Simulation summary

When KRbSiF2Cl4 (Cm) is calculated with r2SCAN, the mean electronic relative permittivity is 2.351 and the long-wavelength refractive index (mean over directions) is 1.533.

We ran r2SCAN+D3(BJ)-ATM on Ba4P2S (Cmce, orthorhombic) (remark: doubtful) and found that its mean electronic relative permittivity is 6.984 and its long-wavelength refractive index (mean over directions) is 2.643.

We ran PBEsol on ZnIn2SnO6 (R3, rhombohedral) (+2.4% uniaxial strain along [0001]) (remark: doubtful) and found that its mean electronic relative permittivity is 5.027 and its long-wavelength refractive index (mean over directions) is 2.242.

We ran PBEsol on NaCu2VSe4 (P-42m, tetragonal) (remark: doubtful) and found that its mean electronic relative permittivity is 5.707 and its long-wavelength refractive index (mean over directions) is 2.389.

When lithium thioantimonate (P-43m, cubic) (+0.5% biaxial strain in the (001) plane) is calculated with LDA (remark: doubtful), the mean electronic relative permittivity is 4.625 and the long-wavelength refractive index (mean over directions) is 2.151.

When RaO2 (C2/m, monoclinic) is calculated with r2SCAN, the mean electronic relative permittivity is 3.342 and the long-wavelength refractive index (mean over directions) is 1.828.

We ran PBEsol on Ge4TeSeS4 (P1) and found that its mean electronic relative permittivity is 6.812 and its long-wavelength refractive index (mean over directions) is 2.610.

We ran PBEsol on CsKPbF6 (P3m1) and found that its mean electronic relative permittivity is 2.395, its long-wavelength refractive index (mean over directions) is 1.548 and its birefringence (extraordinary less ordinary index) is -0.023.

We ran r2SCAN on lithium niobate (P-1, triclinic) and found that its mean electronic relative permittivity is 3.913 and its long-wavelength refractive index (mean over directions) is 1.978. When LiNbO3 (R3c) is measured, the electronic permittivity is 4.5 (single crystal, at 1060 nm, square of refractive index at 1.06 um) and the refractive index is 2.29 (at 633 nm, zero field).

When Ca2SiGeO6 (Fm-3m) is calculated with LDA, the mean electronic relative permittivity is 4.020, the long-wavelength refractive index (mean over directions) is 2.005 and the birefringence (extraordinary less ordinary index) is 0.000.

We ran r2SCAN on cadmium metastannate (R3c, rhombohedral) and found that its mean electronic relative permittivity is 4.546 and its long-wavelength refractive index (mean over directions) is 2.132.

We ran r2SCAN+D3(BJ)-ATM on Na2LiO3 (Cm, monoclinic) and found that its mean electronic relative permittivity is 2.393 and its long-wavelength refractive index (mean over directions) is 1.547.

When RbKNa2SeS (Imm2, orthorhombic) is calculated with EV93, the mean electronic relative permittivity is 3.413 and the long-wavelength refractive index (mean over directions) is 1.847.

When NaLa2TaS4O2 (P1, triclinic) is calculated with r2SCAN+D3(BJ)-ATM, the mean electronic relative permittivity is 5.813 and the long-wavelength refractive index (mean over directions) is 2.411.

We ran EV93 on TlInTeS4 (I-4, tetragonal) and found that its mean electronic relative permittivity is 7.621 and its long-wavelength refractive index (mean over directions) is 2.761.

We ran AK13 on BaMgB2O5 (C2, monoclinic) and found that its mean electronic relative permittivity is 2.509 and its long-wavelength refractive index (mean over directions) is 1.584.